Computed values

crystal & method & remark & vacancy-mediated migration barrier of substitutional Zr on Rh sites along [1$\bar{1}$0], as an Zr–vacancy pair [eV] & vacancy-mediated migration barrier of substitutional Zr on Rh sites along [33$\bar{2}$], as an Zr–vacancy pair [eV] \\
\hline
Zr diffusion along the Σ11 (113)[1$\bar{1}$0] symmetric tilt grain boundary in fcc Rh & r2SCAN & this method missed its lab check & 1.65 & 2.39 \\